Simulation summary

Crystal	Symmetry	System	Theory	Remark	Room-temperature resistivity [μΩ-cm]	measured
orthorhombic YRhNi	Imma, No. 74	-	DFT (r2SCAN)	-	28.9	-
trigonal BaMgAu2Zn2	P-3m1, No. 164	-	DFT (PBEsol)	-	18.5	-
tetragonal ScZnIn2	P4/mmm, No. 123	-	DFT (PBEsol)	-	10.3	-
BaPt2Ga2	I4/mmm	-	DFT (r2SCAN)	-	24.2	-
HfNb2TaC4	Pmmm	on the lattice of TiNb2TaC4	DFT (r2SCAN)	-	20.1	-
cubic ZrNbMoCu	F-43m, No. 216	on the lattice of ZrNbMoIr	DFT (r2SCAN)	-	29.8	-
rhombohedral SrAg2Zn	R-3m, No. 166	-	DFT (PBEsol)	-	11.2	-
hexagonal La2Ni2GaAs	P-6m2, No. 187	-	DFT (r2SCAN)	-	74.6	-
trigonal ZrNb3Al2C2	P3m1, No. 156	-	DFT (r2SCAN)	-	30.9	-
cubic NiSnGe	F-43m, No. 216	-	DFT (r2SCAN)	-	11.6	-
orthorhombic Mg3Rh2Au	Cmmm, No. 65	on the lattice of Mg3Rh2Ni	DFT (PBEsol)	-	4.0	-
alpha-Ti	P63/mmc	-1.6% uniaxial strain along [1-100]	DFT (r2SCAN)	-	47.4	unstrained Ti (P63/mmc): resistivity 40 μΩ cm (bulk value)
orthorhombic Sc2ZnSb	Amm2, No. 38	on the lattice of Y2ZnSb	DFT (PBEsol)	-	58.8	-
tetragonal MgSc2Hf	P4/mmm, No. 123	-	DFT (r2SCAN)	-	55.7	-
trigonal Nb4Ti2Mo3	P-3m1, No. 164	-	DFT (r2SCAN)	-	41.9	-
tetragonal MoCu2Al	P4/mmm, No. 123	-	DFT (PBEsol)	-	20.2	-
tetragonal cobalt aluminide	P4/mmm, No. 123	-	DFT (r2SCAN)	-	3.4	CoAl (Pm-3m): resistivity 16.6 μΩ cm
trigonal LaAlGe2	P-3m1, No. 164	-	DFT (PBEsol)	-	69.5	-
orthorhombic platinum digermanide	Pnnm, No. 58	-	DFT (PBEsol)	-	24.9	resistivity 28.2 μΩ cm
TiTa2Si2	P4/mbm	-	DFT (r2SCAN)	-	25.9	-
Sc3C	P63/mcm	-	DFT (r2SCAN)	-	62.0	-
Mo4SnGeC2	P-6m2	-	DFT (PBEsol)	-	39.0	-
Ta2W3Ti2	R-3m	on the lattice of Ta2W3Mo2	DFT (r2SCAN)	-	34.0	-
hexagonal ZrVB4	P6/mmm, No. 191	1 + 1 superlattice	DFT (r2SCAN)	doubtful: two programs disagree under PBEsol	8.8	-
orthorhombic La2RhC	Immm, No. 71	-	DFT (PBEsol)	-	50.8	-
monoclinic TiW	P21/m, No. 11	-	DFT (r2SCAN)	-	23.7	-
orthorhombic Nb2Ti2CN2	Imm2, No. 44	on the lattice of Nb2Mo2CN2	DFT (PBEsol)	-	38.8	-
CaPd2PSi	I4mm	on the lattice of CaPd2PAs	DFT (r2SCAN)	-	31.3	-
NbB4	P63/mmc	-	DFT (PBEsol)	-	15.7	-
tetragonal ZnNi4AlP	P4/mmm, No. 123	-	DFT (r2SCAN)	-	15.5	-
tetragonal VTaRh6	P4/mmm, No. 123	-	DFT (PBEsol)	-	9.9	-
orthorhombic Zr4N3O	Cmmm, No. 65	-	DFT (PBEsol)	-	21.0	-